compound, symmetry, case, theory, remark, result
Si (elemental silicon), -, "V_Si-Al_Si complex, charge 0, spin 1/2, about C2h symmetry, nucleus: Si with 4 Si at 2.35 to 2.36 Å, 3.96 Å from the atom with the most spin, mean of 4 alike", DD-PBE0 on HSE06 geometries, sensitive to the k-mesh, Voronoi atomic spin population ρ 0.020 electrons
4H-carborundum, "P6_3mc, hexagonal", "point defect Mg_Si, 4H polytype, charge +1, spin 3/2, on the quasi-cubic site of Si, about C3v symmetry, nucleus: C with 4 Si at 1.88 to 1.90 Å, 2.91 Å from the atom with the most spin, mean of 6 alike", r2SCAN on HSE06 geometries, -, Voronoi atomic spin population ρ 0.070 electrons
m-hafnium(IV) oxide, -, "point defect La_Hf, charge 0, spin 1/2, about C1 symmetry, nucleus: Hf with 7 O at 2.03 to 2.22 Å, 3.12 Å from the atom with the most spin", HSE, -, Voronoi atomic spin population ρ -0.004 electrons; atomic d spin population ρ_d (PAW sphere) -0.003 electrons
alpha-quartz SiO2, P3221, "Sn on Si's site next to interstitial O, charge +1, spin 1/2, about C1 symmetry, nucleus: Si with 4 O at 1.61 to 1.62 Å, 3.67 Å from the atom with the most spin", PBEsol on HSE06 geometries, -, Voronoi atomic spin population ρ 0.000 electrons